Crystal  Case  Theory  Remark  Shift of the defect formation energy on -1.5% hydrostatic volume change, q = -1, Fermi level pinned at the valence band maximum [meV]  Shift of the defect formation energy on +1.5% hydrostatic volume change, q = -1, Fermi level pinned at the valence band maximum [meV]  E_form(ε_biax = -2%) − E_form(ε_biax = 0), (001) plane, q = -1, EF = EV [meV]  E_form(ε_biax = +2%) − E_form(ε_biax = 0), (001) plane, q = -1, EF = EV [meV]  Strain-induced shift in formation energy for the lowest-energy defect orientation, uniaxial stress along [100], -1% strain, q = -1, EF = E_VBM [meV]  Strain-induced shift in formation energy for the lowest-energy defect orientation, uniaxial stress along [100], +1% strain, q = -1, EF = E_VBM [meV]
α-Al₂O₃  hydrogen–gallium complex (Hᵢ–Ga_{Al}), lowest formation energy configuration for each q  HSE  not checked against measurements  191  -189  650  -839  109  -152